Pt3In (P63/mmc), (0001) surface, 9.2 Å film by WC => density of states within about 0.2 eV of the Fermi energy 1.120 states/eV per atom
La4RuAu (C2/c), (001) surface, 12.2 Å film by DFT-r2SCAN => density of states within about 0.2 eV of the Fermi energy 1.013 states/eV per atom
MnRhTe, (110) film, about 11 Å thick (on the ordered crystal's own axes) by DFT-r2SCAN => density of states within about 0.2 eV of the Fermi energy 0.452 states/eV per atom, spin polarisation of the electronic states near the Fermi level 65.40 %, largest on-site spin moment 4.212 Bohr magnetons
hexagonal Ca₃Pt₂In₃ (P-62m) by HSEsol => density of states within about 0.2 eV of the Fermi energy 0.461 states/eV per atom
orthorhombic SrMg₅Pd₂(010) surface (Immm), 8.2-Å-thick slab by DFT-PBEsol (remark: doubtful) => density of states within about 0.2 eV of the Fermi energy 0.484 states/eV per atom
B2 ScZn(110) surface, 9.3-Å-thick slab by r2SCAN+D3(BJ)-ATM => density of states within about 0.2 eV of the Fermi energy 1.202 states/eV per atom
orthorhombic LaPdGe₂(001) surface (Cmcm), 4.4-Å-thick slab by DFT-HSE06 => density of states within about 0.2 eV of the Fermi energy 0.610 states/eV per atom
tetragonal Nb₃Ge₂ (P4/mbm) by mBEEF => density of states within about 0.2 eV of the Fermi energy 0.572 states/eV per atom
tetragonal MgTiAu₄ (P4/mmm) by MGGAC => density of states within about 0.2 eV of the Fermi energy 0.693 states/eV per atom
monoclinic Ti₃Mo₅(010) surface (C2/m), 11.2-Å-thick slab by r2SCAN+D3(BJ)-ATM => density of states within about 0.2 eV of the Fermi energy 1.021 states/eV per atom
Ag2Cr2TiSe6 (P-31m), (10-10) surface, 10.8 Å film by DFT-PBEsol => density of states within about 0.2 eV of the Fermi energy 0.164 states/eV per atom, spin polarisation of the electronic states near the Fermi level 97.68 %, largest on-site spin moment 2.844 Bohr magnetons
tetragonal Sc₅Pt₄Zn(110) surface (P4/mmm), 9.4-Å-thick slab by DFT-HSE06 => density of states within about 0.2 eV of the Fermi energy 0.472 states/eV per atom